First-principles data

We ran PET-MAD-S 1.6+D3(BJ) (machine-learned potential) on KTlSe3 [Cmc21] and found that its formation energy is -0.7 eV/atom.
When a neutral Sn-site vacancy (V_Sn) in Ba5Sn2Bi [I4/mcm] (32-atom supercell) is calculated with HSEsol, the density of states within about 0.4 eV of the Fermi energy is 0.490 states/eV per atom.